Crystal; Space group; System; Theory; Remark; Result
zinc-blende GaAs; #216; silicon-for-gallium substitution adjacent to a tin-for-gallium substitution; HSE06; shallow levels aren't counted; only stable charge 2 e
Gd2GeO5; Pnma; (100) surface, ending in Ge over O, half a plane of O, half a plane of O and Gd; r2SCAN; -; "filled surface states above valence top 0.34 eV; empty surface states below conduction bottom 2.31 eV; tensile surface stress averaged over directions 1.7 N/m"
Ca0.5Y1.5Ru2O7; #227; substitutionally disordered alloy; r2SCAN; -; formation energy -2.4 eV per atom
monazite-type YPO4; -; (0 0 1) facet, terminated by half a plane of O over Y, from the bulk band edges; HSE06; -; ionization energy 8.8 eV